DFT results

Calculations on Zr2NiAs in P21/m with r²SCAN yield a ΔHf of -0.93 eV/atom.

Calculations on C2S7Cl6 in P-1 with r2SCAN+D4 yield a ΔHf of -0.10 eV/atom.